Simulation summary

When a (001)-oriented surface of Li4SeO5 (C2/c) (thickness t = 15.5 Å) is calculated with DFT-HSE06, the calculated bandgap is 4.86 eV. When a (001)-oriented surface of K2IrO4 (C2/m) (thickness t = 11.6 Å) is calculated with DFT (LDA) (remark: doubtful: the smearing may have much effect on the result), the spin polarisation of the electronic states near the Fermi level is 73.82 % and the maximum local spin moment is 0.376 μ_B. We ran BEEF-vdW on the point defect Zn_Mg in MgHg2Te3 (Imm2) (sublattice concentration 1/5) (remark: doubtful: it includes the strain energy of another functional's geometry) and found that its ΔE_sub is 0.86 eV. We ran r2SCAN+SOC on a (001)-oriented surface of LaIr4B4 (P42/n) (thickness t = 7.9 Å) and found that its workfunction is 4.27 eV. When Ge7Si6C3 (R3m) is calculated with DFT-PBEsol, the formation energy per atom is 0.41 eV atom⁻¹. When the (100) surface of CaNi2In2 (I4/mmm) (6.5 Å film) is calculated with DFT-PBEsol, the surface energy is 1.02 J/m2. When RbZnP (P63/mmc) is calculated with DFT-HSE06, the calculated largest Eg near the Fermi energy is 1.482 eV and the calculated gap between the highest occupied and lowest unoccupied levels is 1.482 eV. We ran r2SCAN+rVV10 on InAl2As3 (Cc) and found that its calculated largest Eg near the Fermi energy is 1.673 eV and its calculated gap between the highest occupied and lowest unoccupied levels is 1.673 eV. When the point defect Li_Ru in L12 NbRu3 (sublattice concentration 1/24) is calculated with MS-B86bl, the mean density of states in a window of roughly ±0.4 eV centred on EF is 1.029 states/eV per atom. We ran N12 on a (110)-oriented surface of TiRuRhIn (F-43m) (thickness t = 4.4 Å) (remark: doubtful: it includes the strain energy of another functional's geometry) and found that its surface energy is 1.85 J/m2. We ran N12-SX on LaIrPtSi2 (P4/nmm) and found that its mean density of states in a window of roughly ±0.2 eV centred on EF is 0.236 states/eV per atom. When a (100)-oriented surface of zinc telluride (P42/mnm) (thickness t = 11.1 Å) is calculated with DFT-HSE06, the surface energy is 0.16 J/m2. Measurements on ZnTe (F-43m) find a surface energy of 0.56 J/m² ((110) face, fracture energy, fracture experiments). When Fe3GaSi2 (P6/mmm) is calculated with DFT-PBEsol, the unit-cell edge length a is 4.893 angstrom, the unit cell dimension c is 3.777 angstrom, the D_calc is 6.223 g/cm3, the mean nearest-neighbour distance is 2.373 angstrom and the average distance between Ga and its 6 nearest neighbours is 2.446 angstrom. We ran r2SCAN+D3(BJ) on the neutral point defect Vac_Se (next to 1 Sn and 2 Zr) in Hf2ZrSn2Se10 (P-1) (cell size N_atoms = 30) and found that its mean density of states in a window of roughly ±0.4 eV centred on EF is 0.188 states/eV per atom. When the point defect Si_As in YPt5As (P4/mmm) (sublattice concentration 1/4) is calculated with DFT-r2SCAN, the mean density of states in a window of roughly ±0.4 eV centred on EF is 0.219 states/eV per atom. We ran DFT-PBEsol on Fr2ThI6 (P-3m1) and found that its c33 is 17.04 GPa, its c44 is 2.25 GPa, its νH is 0.315, its longitudinal wave speed cL in a polycrystal is 1.684 km s⁻¹, its transverse sound velocity vt of the polycrystalline aggregate is 0.876 km s⁻¹ and its elastic Debye temperature θD is 81.06 K. When a (101)-oriented surface of WFe5Al4 (P4/mmm) (thickness t = 11.3 Å) is calculated with DFT-r2SCAN, the surface energy is 2.12 J/m2. We ran DFT-PBEsol on ZnCd3Si4As8 (C2) and found that its formation energy per atom is -0.10 eV atom⁻¹. When BaPtZnIn (R3m) is calculated with DFT-PBEsol, the cell volume per atom is 25.8 Å³ per atom. When NbVIr6 (P-6m2) is calculated with MACE-MPA-0 (machine-learned potential), the formation energy per atom is -0.49 eV atom⁻¹. We ran DFT (LDA) on a (101) film of V5W4Ru (~9 Å slab cut parallel to {510} of the cubic parent structure, with Ta occupying the outermost V sites) and found that its mean density of states in a window of roughly ±0.2 eV centred on EF is 0.928 states/eV per atom. We ran r2SCAN+D3(BJ) on Al2Ga3N3As2 (C2) (remark: doubtful: it includes the strain energy of another functional's geometry) and found that its formation energy per atom is -0.58 eV atom⁻¹. We ran DFT-PBEsol on Y substituting for Sc in a sheet of ScI3 (1 in 8) and found that its EA is 4.07 eV. When potassium hexafluoroosmate(V) (R-3) is calculated with DFT-PBEsol, the maximum local spin moment is 2.074 μ_B.